According to r2SCAN+rVV10//rev-vdW-DF2, the splitting of surface-bound HCHO into surface-bound CH<sub>2</sub> and O on the ruthenium (0001) surface already carrying 1.9 cyclopentadienyl ligands per square nanometer (1.59 nm² cell) (remark: not checked against measurements) has a reaction energy (each species adsorbed separately) of -1.06 eV. According to r2SCAN on r2SCAN+rVV10 geometries, one Ar atom in amorphous LaAlO3 (at one cell's lowest site, centred 2.21 Å from the nearest atom of the undisturbed glass, closest contact Ar to O 2.76 Å) (remark: not checked against measurements; a learned potential made the glass; bonds of the glass change) has a solution energy (from the free gas, negative if bound) of 1.40 eV. At the PBEsol on r2SCAN geometries level, Fe migration by the vacancy mechanism in TiC (Fm-3m) (on Ti's site, paired with a vacancy of Ti) (remark: the same calculation in r2SCAN missed its lab check; an upper bound; a lower path may be missing) shows an activation energy of diffusion at a fixed vacancy concentration of 5.63 eV. At the PW6B95-D3(BJ)//ωB97X-D3(BJ) level, the gas-phase silylation Co(acac)2 + SiH<sub>2</sub>Cl<sub>2</sub> = Co(SiHCl<sub>2</sub>)(acac) + Hacac (Hacac: acetylacetone (enol), acac: acetylacetonate) (remark: not checked against measurements; the saddle lies below the separated products) shows an activation enthalpy at 298 K (from separated reactants, quartet path) of 140.8 kJ/mol. According to DFT-HSE06, substitutional Pt on the Al site (Pt<sub>Al</sub>) in aluminum nitride (charge +1, spin 1, about C3v symmetry, nucleus: Al with 4 N at 1.88 to 1.94 Å, 3.22 Å from the atom with the most spin, mean of 3 alike) has a quadrupole coupling eQVzz/h of ²⁷Al of 3.91 MHz, a field-gradient asymmetry η of 0.84, a net spin on the atom (in its Voronoi cell) of 0.004 electrons, a net s spin on the atom (in its PAW sphere) of 0.001 electrons, a net p spin on the atom (in its PAW sphere) of 0.002 electrons and a net d spin on the atom (in its PAW sphere) of 0.001 electrons. According to DD-r2SCAN, substitutional Li on the Be site complexed with a vacant O site (Li<sub>Be</sub>–Va<sub>O</sub>) in wurtzite beryllium oxide (in its lowest form at each charge) (remark: not checked against measurements) has a lowest principal value of the elastic dipole (positive if it expands the crystal) (charge 0) of 5.1 eV, a middle principal value of the elastic dipole (positive if it expands the crystal) (charge 0) of 6.3 eV and a highest principal value of the elastic dipole (positive if it expands the crystal) (charge 0) of 7.0 eV. At the DFT-HSE06 level, Ir on Zr's site in monoclinic ZrO2 (P21/c) (charge +3, spin 2, about C1 symmetry, nucleus: Zr with 7 O at 2.04 to 2.26 Å, 3.23 Å from the atom with the most spin) (remark: hardly checked against measurements for such a metal; the isotropic part is numerically unsure by about 3 MHz; the isotropic part lacks core polarization) shows an isotropic ⁹¹Zr hyperfine coupling a of -4.64 MHz. At the DFT-r2SCAN level, Mg diffusion via vacancies in hexagonal tantalum diboride (No. 191) (on Ta's site, paired with a vacancy of Ta) (remark: this method missed its lab check; the ideal crystal is unstable in this method; a structure wasn't relaxed in its final electronic state) shows an activation energy of diffusion at a fixed vacancy concentration of 6.43 eV. According to RPBE//rev-vdW-DF2, N2O adsorbed on Ir(111) precovered with 1.9 (EtCp) per nm² (1.61 nm² cell) (remark: the same calculation in rev-vdW-DF2 missed its lab check on clean surfaces; the clean surface's cell may differ in width) has a change in adsorption energy from the clean surface (positive if weaker) of -0.08 eV. At the r2SCAN+rVV10 level, the reaction O-WF5* + AcOH → O-WF4(OAc)* + HF (co-reactant's ligand exchange; following O-H* + WF6 → O-WF5* + HF; the grafted W is bonded to one O of the surface) on α-cristobalite SiO2(101) with 4.9 single silanols per nm² (1.63 nm² cell) shows a highest occupied level of the slab (after the step, with any gaseous product gone, relative to vacuum) of -7.97 eV, a lowest unoccupied level of the slab (after the step, with any gaseous product gone, relative to vacuum) of -4.79 eV and a change in the cell's outward dipole (after the step, with any gaseous product gone, from the surface before the step) of 0.26 e Å. At the optB88-vdW//rev-vdW-DF2 level, the reaction MoO2(acac)2* → MoO2(CH3C(O)CHC(CH2)O)(acac)* + H* on Mo(321) precovered with 5.4 Si per nm² (1.67 nm² cell, acac: acetylacetonate) (remark: the same calculation in rev-vdW-DF2 missed its lab check on clean surfaces' barriers) shows an activation barrier from the adsorbed reactant of 0.69 eV and an energy of the transition state relative to the gas-phase reactant of -3.41 eV. According to HSE06 on r2SCAN geometries, an H atom (neighbours Ga at 1.58 Å (which has 3 O), Ga at 1.98 Å (4 O); nearest O at 2.35 and 2.54 Å) at an O vacancy with one H 2.4 Å away (charge -1; as H on metal; the missing O was bonded to 3 Ga; the metals nearest to the vacant site are Ga at 1.4 Å, Zn at 2.0 Å, Ga at 2.3 Å, Zn at 3.0 Å and Ga at 3.2 Å) in amorphous In-Ga-Zn oxide (In:Ga:Zn = 1:2:1) (remark: such values missed their lab check, which had only other elements; a learned potential made the glass; metals trap two of the electrons, and in HSE06 such forms are almost never as stable as charge +1) has a quadrupole coupling C_Q of ²H of 0.072 MHz and a field-gradient asymmetry η of 0.34.